Relaxed structures from a DFT study of these cases:
- the reaction C2H3O2* → CH3* + CO2 at a full inhibitor layer of acetic acid (bound by AcOH → C2H3O2* + ½ H2; 7.2 per nm²) on bare Pt(111)
- the reaction C2H3O2* → C2H2O + HO* at a full inhibitor layer of acetic acid (bound by AcOH → C2H3O2* + ½ H2; 7.2 per nm²) on bare Pt(111)

They can include metastable forms and reference structures, such as a clean host or a free molecule. Learned potentials proposed many of the starting structures, and made any amorphous part.

A slab (C23H36O22Pt100), relaxed in r2SCAN+rVV10 with the first 50 atoms held:
181
Lattice="13.878 0 0 -6.939 12.0187 0 0 0 27.5" pbc="T T F"
Pt 0 1.602 6
Pt 2.776 1.602 6
Pt 5.551 1.602 6
Pt 8.327 1.602 6
Pt 11.102 1.602 6
Pt -1.388 4.006 6
Pt 1.388 4.006 6
Pt 4.163 4.006 6
Pt 6.939 4.006 6
Pt 9.715 4.006 6
Pt -2.776 6.41 6
Pt 0 6.41 6
Pt 2.776 6.41 6
Pt 5.551 6.41 6
Pt 8.327 6.41 6
Pt -4.163 8.814 6
Pt -1.388 8.814 6
Pt 1.388 8.814 6
Pt 4.163 8.814 6
Pt 6.939 8.814 6
Pt -5.551 11.217 6
Pt -2.776 11.217 6
Pt 0 11.217 6
Pt 2.776 11.217 6
Pt 5.551 11.217 6
Pt 1.388 0.801 8.266
Pt 4.163 0.801 8.266
Pt 6.939 0.801 8.266
Pt 9.715 0.801 8.266
Pt 12.49 0.801 8.266
Pt 0 3.205 8.266
Pt 2.776 3.205 8.266
Pt 5.551 3.205 8.266
Pt 8.327 3.205 8.266
Pt 11.102 3.205 8.266
Pt -1.388 5.609 8.266
Pt 1.388 5.609 8.266
Pt 4.163 5.609 8.266
Pt 6.939 5.609 8.266
Pt 9.715 5.609 8.266
Pt -2.776 8.012 8.266
Pt 0 8.012 8.266
Pt 2.776 8.012 8.266
Pt 5.551 8.012 8.266
Pt 8.327 8.012 8.266
Pt -4.163 10.416 8.266
Pt -1.388 10.416 8.266
Pt 1.388 10.416 8.266
Pt 4.163 10.416 8.266
Pt 6.939 10.416 8.266
Pt 0.025 0.021 10.511
Pt 11.127 0.008 10.549
Pt -1.368 2.395 10.506
Pt 1.431 2.398 10.512
Pt 4.173 2.44 10.516
Pt 6.93 2.381 10.541
Pt 9.703 2.39 10.542
Pt -0.034 4.792 10.546
Pt 5.562 4.806 10.513
Pt 8.322 4.797 10.465
Pt 11.084 4.796 10.528
Pt -4.142 7.217 10.52
Pt -1.406 7.235 10.52
Pt 1.335 7.193 10.517
Pt 4.132 7.224 10.548
Pt 6.897 7.206 10.47
Pt -5.541 9.625 10.504
Pt -2.804 9.609 10.54
Pt 2.751 9.598 10.509
Pt 5.531 9.634 10.495
Pt -1.389 12.011 10.536
Pt 1.415 11.993 10.516
Pt 2.754 4.825 10.552
Pt -0.011 9.622 10.567
Pt -4.141 12.01 10.563
Pt 8.263 6.42 12.696
Pt 6.906 8.797 12.714
Pt 0.04 1.637 12.798
Pt 2.819 1.606 12.799
Pt 5.532 1.623 12.798
Pt 8.304 1.564 12.796
Pt 11.099 1.57 12.789
Pt -1.492 3.962 12.814
Pt 1.345 4.021 12.795
Pt 6.91 4.028 12.785
Pt 9.619 4.005 12.785
Pt 4.14 4.081 12.81
Pt -2.876 6.42 12.807
Pt -0.13 6.385 12.804
Pt 2.679 6.438 12.804
Pt 5.522 6.445 12.803
Pt -1.465 8.819 12.824
Pt 1.336 8.804 12.813
Pt 4.162 8.819 12.802
Pt -5.541 11.19 12.803
Pt -2.801 11.163 12.839
Pt 0.003 11.212 12.819
Pt 2.817 11.187 12.789
Pt 5.625 11.226 12.802
Pt -4.288 8.755 12.94
O 11.124 1.703 14.838
O 1.309 3.878 14.848
O 8.247 1.39 14.864
O 3.081 1.602 14.882
O 5.344 1.65 14.881
O 0.28 1.859 14.924
O -1.714 3.712 14.945
O 7.141 4.089 14.887
O 9.401 4.148 14.878
O 4.264 4.336 14.892
O -2.627 6.331 14.876
O -0.365 6.304 14.893
O 5.406 6.302 14.885
O 2.506 6.594 14.872
O 1.378 8.56 14.902
O -1.508 9.012 14.912
O 4.18 9.07 14.897
O -2.62 10.985 14.937
O 3.032 11.025 14.863
O -5.683 11.264 14.865
O 5.934 11.254 14.924
O 0.208 11.426 14.915
C -4.703 8.543 14.958
H 8.104 8.365 15.103
H -4.127 7.701 15.332
C 7.728 0.394 15.439
C 4.212 1.622 15.435
C 11.578 2.714 15.44
C 0.845 2.863 15.436
C 8.271 4.207 15.431
C 4.815 5.332 15.436
C -1.501 6.304 15.438
C 1.892 7.54 15.436
H -4.433 9.486 15.425
C 3.658 10.088 15.429
C 7.077 11.26 15.449
C -2.024 10.013 15.478
C 7.847 0.412 16.938
C 4.198 1.635 16.938
C 11.386 2.657 16.933
C 0.953 2.906 16.936
C 8.26 4.504 16.908
C 4.765 5.357 16.939
C -1.519 6.289 16.942
C 1.795 7.427 16.933
C 3.764 10.207 16.925
H 7.82 5.495 17.043
C -1.968 10.006 16.981
C 7.145 11.201 16.952
H 10.352 2.379 17.134
H 8.907 0.403 17.191
H 1.811 3.511 17.222
H 1.432 6.429 17.18
H 4.12 11.208 17.165
H 3.422 0.963 17.302
H 7.418 1.34 17.319
H 5.169 1.352 17.336
H 1.036 1.901 17.344
H 12.031 1.876 17.34
H 3.96 2.647 17.266
H 0.052 3.375 17.333
H 5.384 4.545 17.323
H 9.268 4.498 17.312
H 3.737 5.191 17.261
H -0.82 5.539 17.31
H -2.525 6.092 17.307
H 5.132 6.308 17.319
H -1.188 7.265 17.3
H 1.125 8.185 17.334
H 4.442 9.457 17.325
H -1.006 9.612 17.306
H 6.931 10.176 17.263
H -5.736 11.471 17.292
H 11.62 3.61 17.402
H 7.634 3.782 17.433
H 2.789 7.547 17.365
H -2.757 9.346 17.35
H 2.773 10.082 17.363
H -2.126 11.005 17.379
H 0.411 11.574 17.386
H 6.394 11.855 17.393
